DFT results

Task: estimate the LDA result for rhombohedral Zn2AsBr(11-20) surface [R3m, no. 160] (film thickness 8.1 Å).
Answer: nearest-neighbor distance averaged over all atoms 2.363 Å, distance between the top and bottom atomic planes of the slab 7.030 Å and minimum nearest-neighbour distance 2.297 Å

Task: estimate the PBE result for a slab model of the (010) surface of TiGe2 (about 11 Å thick, with aluminum in place of the outermost germanium).
Answer: calculated band gap 0.00 eV

Task: estimate the PBEsol result for tetragonal Pb4SnSe5(100) surface [I4/mmm, no. 139] (film thickness 4.3 Å).
Answer: conduction band minimum below the vacuum level 3.37 eV

Q: What does PBE give for a neutral vacant S site (VS) (site 3 of 4) in monoclinic Sn4S5Se2Te [Cm, no. 8] (24-atom supercell, referenced to the pure elements)?
A: The formation enthalpy is 0.94 eV.

Task: estimate the PBEsol result for rhombohedral In4GaP3As2(11-20) surface [R3m, no. 160] (film thickness 8.3 Å).
Answer: E_vac − E_VBM 5.12 eV

Q: What does PBE give for the (111) surface of L12 PtNi3 [Pm-3m] (4.2 Å film)?
A: The density of states within about 0.2 eV of the Fermi energy is 1.797 states/eV per atom, the spin polarization near E_F is -77.93 % and the largest local magnetic moment (spin contribution) is 0.795 μ_B.

Task: estimate the MACE-MPA-0 (machine-learned potential) result for monoclinic MnCoGe2 [C2/m, no. 12].
Answer: bulk modulus K 94 GPa

Q: What does r2SCAN give for orthorhombic Ru3Pt(100) surface [Imm2, no. 44] (film thickness 6.8 Å)?
A: The work function Φ is 4.83 eV.

Task: estimate the PBE result for substitutional Sb on the Se site (SbSe) in orthorhombic Zn3Se2S [Imm2, no. 44] (Sb doping level: 25%).
Answer: a 3.870 Å, unit-cell parameter b 12.23 Å, lattice constant c 5.890 Å, average distance from the impurity site to the 4 nearest atoms 2.611 Å and ΔV_atom/V_atom 3.708 %

Q: What does LDA give for a slab model of the (11-20) surface of CdS (about 8 Å thick, with tellurium in place of the outermost sulfur)?
A: The E_vac − E_VBM is 5.86 eV.

Task: estimate the LDA result for rhombohedral BiSbTe3 [R3m, no. 160].
Answer: average volume per atom 32.4 Å3/atom

Q: What does PBEsol give for substitutional W on the Cr site (WCr) in cubic BaSrCr2O6 [Fm-3m, no. 225] (substituted fraction x = 1/8)?
A: The net spin magnetisation per cell is 1.671 μ_B and the largest local magnetic moment (spin contribution) is 1.909 μ_B.